non-crystalline La2O3, reaction La-O + HCl → La-Cl + H-O of one molecule with one La-O bond, at one 2.78 Å bond picked for a low transition state and for a low product, with the attacked La bonded to 7 O, and the leaving O to 4 La at angles of 83°, 103° and 163° to the bond, in the product by r2SCAN+rVV10 (remark: a learned potential made the glass; other bonds change too; the molecule falls apart with no barrier) => attacked-La Bader charge 2.09 e, Bader charge q(O) of the leaving atom -1.35 e, Bader charge of the chlorine from the molecule -0.78 e, Bader charge of the transferred hydrogen 0.58 e